## Y2La2O4TeSe (space group No. 38), -1% biaxial strain in the (001) plane
optB88-vdW results
theoretical minimum direct band gap: 2.287 eV